With r²SCAN+rVV10//rev-vdW-DF2, we obtain for the reaction cod* → cyclo[CH2CH2CHCHCH2CHCHCH]* + H* on Al-terminated θ-CuAl2(001) (cod: 1,5-cyclooctadiene) (remark: the same calculation in rev-vdW-DF2 missed its lab check) an activation barrier from the adsorbed reactant of 1.43 eV and an energy of the transition state relative to the gas-phase reactant of -0.04 eV.
With RPBE//rev-vdW-DF2, we obtain for C2H2* → 2 CH* on Zn-precovered Rh(111) (15.9 Zn/nm²) (lateral cell area: 1.01 nm²) (remark: the saddle has no imaginary mode on a rigid slab) an activation barrier from the adsorbed reactant of 2.41 eV, a reverse activation barrier from the separately adsorbed products of 0.35 eV and an energy of the transition state relative to the gas-phase reactant of 2.45 eV.
With rev-vdW-DF2, we obtain for *CH2N → *CH2 + *N over W(110) (remark: this method missed its lab check) an activation barrier from the adsorbed reactant of 0.92 eV.
Calculations on Mo(N(CH3)2)(NH)(ad) → Mo(NH)(ad) + N(CH3)2(ad) (β-Mo2N(001) slab, Mo/N termination) with RPBE//rev-vdW-DF2 yield an activation barrier from the adsorbed reactant of 1.85 eV.
Calculations on the reaction Al(acac)(CH3)* → Al(CH3)* + acac* on Mo(110) (acac: acetylacetonate) with RPBE//rev-vdW-DF2 (remark: DFT didn't follow the whole path) yield an activation barrier from the adsorbed reactant of 0.55 eV.
With optB88-vdW//rev-vdW-DF2, we obtain for *IrH(CO) → *Ir(CO) + *H over Ir(111) (remark: the same calculation in rev-vdW-DF2 missed its lab check) an activation barrier from the adsorbed reactant of 0.31 eV.
Calculations on SiBr3N(CH3)2* → N(CH3)2* + SiBr3* on the Si-terminated C49-TiSi2(021) surface (a < c < b) with r²SCAN+rVV10//rev-vdW-DF2 (remark: the same calculation in rev-vdW-DF2 missed its lab check; only an estimate, as no saddle converged) yield an activation barrier from the adsorbed reactant of 1.49 eV and an energy of the transition state relative to the gas-phase reactant of 0.73 eV.
Calculations on the elementary step CHOH* → HCO* + H* at the N/Ti-terminated (100) surface of TiN with optB88-vdW//rev-vdW-DF2 (remark: the same calculation in rev-vdW-DF2 missed its lab check) yield an activation barrier from the adsorbed reactant of 0.55 eV.
With rev-vdW-DF2, we obtain for Rh(C₂H₄)Cl₂* → RhCl₂* + C₂H₄* on Al/Rh-terminated RhAl(110) (remark: this method missed its lab check; DFT didn't follow the whole path) an activation barrier from the adsorbed reactant of 0.57 eV.
With optB88-vdW//rev-vdW-DF2, we obtain for splitting of SiHOH* into co-products OH* and SiH* on the (10-11) face of ruthenium (remark: the same calculation in rev-vdW-DF2 missed its lab check) an activation barrier from the adsorbed reactant of 0.71 eV.
With RPBE//rev-vdW-DF2, we obtain for the reaction CCHCHCHC* → CCHCHCC* + H* on Al/Co-terminated CoAl(110) an activation barrier from the adsorbed reactant of 2.08 eV.
With RPBE//rev-vdW-DF2, we obtain for the elementary step SiF2I* → SiFI* + F* at the Ni/Si-terminated (111) surface of NiSi an activation barrier from the adsorbed reactant of 0.85 eV.
With optB88-vdW//rev-vdW-DF2, we obtain for the loss of the N(CH3)2 ligand from Al(N(CH3)2)Cl2* to form AlCl2* and N(CH3)2* on the Al-terminated (110) surface of Al3Ti (remark: the same calculation in rev-vdW-DF2 missed its lab check) an activation barrier from the adsorbed reactant of 0.94 eV and an energy of the transition state relative to the gas-phase reactant of -1.54 eV.
With RPBE//rev-vdW-DF2, we obtain for the surface reaction CH3C(CH3)NCCH_ads → CH3C(CH3)N_ads + CHC_ads at the Co/Si-terminated (100) surface of CoSi (remark: the barrier may be too low, as DFT didn't follow the whole path) an activation barrier from the adsorbed reactant of 0.97 eV and an energy of the transition state relative to the gas-phase reactant of -0.41 eV.
With optB88-vdW//rev-vdW-DF2, we obtain for SiI3OH* → SiI2OH* + I* on the Mo/Si-terminated (110) surface of tetragonal MoSi2 (remark: the same calculation in rev-vdW-DF2 missed its lab check; the barrier may be too low, as DFT didn't follow the whole path) an activation barrier from the adsorbed reactant of 0.13 eV and an energy of the transition state relative to the gas-phase reactant of -2.90 eV.
With r²SCAN+rVV10//rev-vdW-DF2, we obtain for the dissociation of Al(CH3CH(CH2)CH3)2(Cp)* into Al(CH3CH(CH2)CH3)(Cp)* and CH3CH(CH2)CH3* on Al/Sc-terminated Al3Sc(111) (remark: the same calculation in rev-vdW-DF2 missed its lab check) an activation barrier from the adsorbed reactant of 0.60 eV and an energy of the transition state relative to the gas-phase reactant of -0.99 eV.
With rev-vdW-DF2, we obtain for Ti(CH3)Cl* → TiCl* + CH3* on Al-terminated γ-TiAl(110) (remark: this method missed its lab check) an activation barrier from the adsorbed reactant of 1.08 eV.
With optB88-vdW//rev-vdW-DF2, we obtain for *CH3CH(CH3)O → *CH3C(CH3)O + *H over Ni(111) (remark: the same calculation in rev-vdW-DF2 missed its lab check) an activation barrier from the adsorbed reactant of 0.96 eV.
Calculations on C2H4_ad → CH2CH_ad + H_ad on PtSi (011) (Si-terminated, axes b < a < c) with rev-vdW-DF2 (remark: this method missed its lab check) yield an activation barrier from the adsorbed reactant of 1.64 eV and an energy of the transition state relative to the gas-phase reactant of -0.16 eV.
With RPBE//rev-vdW-DF2, we obtain for the reaction HN(CH3)2* → N(CH3)2* + H* on Si-terminated TaSi2(10-12) an activation barrier from the adsorbed reactant of 1.17 eV and an energy of the transition state relative to the gas-phase reactant of 0.68 eV.
With rev-vdW-DF2, we obtain for SiH2N(C(CH3)(NCH3))(CH3)* → Me-amd* + SiH2* on the Si-terminated NiSi2(111) surface (Me-amd: N,N'-dimethylacetamidinate) (remark: this method missed its lab check) an activation barrier from the adsorbed reactant of 0.69 eV.
Calculations on the reaction Al(N(CH3)2)(dmap)* → Al(N(CH3)2)* + dmap* on Al/Ni-terminated NiAl(110) (dmap: 1-dimethylamino-2-propoxide) with rev-vdW-DF2 (remark: this method missed its lab check; a much lower path may exist; DFT didn't follow the whole path) yield an activation barrier from the adsorbed reactant of 1.77 eV.
With RPBE//rev-vdW-DF2, we obtain for *BH2Cl → *BH2 + *Cl over Cu(111) an activation barrier from the adsorbed reactant of 0.37 eV and an energy of the transition state relative to the gas-phase reactant of 0.11 eV.
With r²SCAN+rVV10//rev-vdW-DF2, we obtain for the reaction HCHO* → HCO* + H* on Si-terminated NbSi2(10-12) (remark: the same calculation in rev-vdW-DF2 missed its lab check; the surface itself rearranges) an activation barrier from the adsorbed reactant of 1.22 eV and an energy of the transition state relative to the gas-phase reactant of -0.89 eV.